First-principles data

crystal & symmetry & functional & largest site-resolved magnetic moment [Bohr magnetons] & magnetization [T] & absolute value of the spin polarization at E_F [%] & lowest energy among non-FM spin configurations, referenced to FM [meV per magnetic atom] \\
\hline
Fe3RhAl4 & I4/mmm & DFT (r2SCAN) & 2.37 & 0.34 & 18 & -114 \\